DFT results

We ran r2SCAN+rVV10 on a bilayer of GaSe-type Ga2SSe (S-Ga-Ga-Se from the bottom) on ZrS2 in AbC AccA stacking (atomic planes listed from the bottom, A/B/C for anions, layers strained to share one in-plane unit cell) (remark: not checked against measurements) and found that its interlayer spacing between the facing atomic planes is 3.089 Å, its electrostatic potential step (vacuum above minus below) is 244.3 mV, its interlayer shear mode of rigid layers is 17.1 cm-1, its interlayer breathing mode of rigid layers is 34.1 cm-1 and its electron transfer from the lower layer to the upper is -1.16 ×10¹² cm⁻².
When a bilayer of H-MoSeTe (Se-Mo-Te from the bottom) on H-MoSeTe (Te-Mo-Se from the bottom) in AbA BaB stacking (sites lettered from the bottom, anions in capitals) is calculated with optB86b-vdW (remark: not checked against measurements; sensitive to the choice of valence shells), the interlayer spacing between the facing atomic planes is 3.133 Å.
When parallel-stacked bilayer MoSi₂N₄ (AbBcBbA BcCaCcB) (compressive normal stress of 2 GPa across the layers, letters run bottom to top, capital letters denote anions) is calculated with optB86b-vdW (remark: not checked against measurements), the interlayer spacing between the facing atomic planes is 2.825 Å, the electrostatic potential step (vacuum above minus below) is 201.1 mV, the interlayer shear mode of rigid layers is 22.3 cm-1, the interlayer breathing mode of rigid layers is 43.0 cm-1 and the mean electrostatic potential at the upper layer's atoms minus the lower's is 196.0 mV.
We ran LDA on a parallel bilayer of H-WTe2 on HfS2 in AbC AbA stacking (atomic planes listed from the bottom, A/B/C for anions, layers strained to share one in-plane unit cell) (remark: not checked against measurements; rough, as the gap is nearly or fully closed) and found that its interlayer spacing between the facing atomic planes is 3.003 Å, its electrostatic potential step (vacuum above minus below) is 532.1 mV, its interlayer shear mode of rigid layers is 17.5 cm-1 and its interlayer breathing mode of rigid layers is 30.0 cm-1.
When a bilayer of GaSe-type Ga2SSe (S-Ga-Ga-Se from the bottom) on GaS in AbbA BccB stacking (atomic planes listed from the bottom, A/B/C for anions, layers strained to share one in-plane unit cell) is calculated with r2SCAN+rVV10 (remark: not checked against measurements), the interlayer spacing between the facing atomic planes is 3.177 Å, the electrostatic potential step (vacuum above minus below) is 207.9 mV, the interlayer shear mode of rigid layers is 15.6 cm-1, the interlayer breathing mode of rigid layers is 28.4 cm-1 and the electron transfer from the lower layer to the upper is 0.49 ×10¹² cm⁻².
When a bilayer of H-MoSTe (Te-Mo-S from the bottom) on H-MoSTe (S-Mo-Te from the bottom) in AbA BcB stacking (stacking notation starts at the bottom, capitals mark anions) is calculated with optB86b-vdW (remark: not checked against measurements; sensitive to the choice of valence shells), the interlayer spacing between the facing atomic planes is 3.607 Å.
We ran r2SCAN+rVV10 on an antiparallel bilayer of boron phosphide in Ab Cb stacking (stacking notation starts at the bottom, capitals mark anions) and found that its interlayer spacing between the facing atomic planes is 3.694 Å, its interlayer shear mode of rigid layers is 33.4 cm-1 and its interlayer breathing mode of rigid layers is 68.6 cm-1.
We ran rev-vdW-DF2 on a bilayer of SnSSe (S-Sn-Se from the bottom) on SnSSe (Se-Sn-S from the bottom) in AcB CbA stacking (stacking notation starts at the bottom, capitals mark anions) (remark: not checked against measurements; sensitive to the choice of valence shells) and found that its interlayer spacing between the facing atomic planes is 2.997 Å.
We ran rev-vdW-DF2 on a GaSe-type In₂SSe bilayer in AbbA BaaB stacking with the layers facing each other through their S planes, each layer S-In-In-Se from the interface outward (stacking notation starts at the bottom, capitals mark anions) (remark: not checked against measurements; sensitive to the choice of valence shells) and found that its interlayer spacing between the facing atomic planes is 2.951 Å.